Simulation summary

When Al<sub>3</sub>Li (Cmmm, no. 65) is calculated with PBEsol+D3(BJ), the density of states within about 0.2 eV of the Fermi level is 0.374 states/eV per atom and the mean Fermi velocity is 10.85 10⁵ m/s.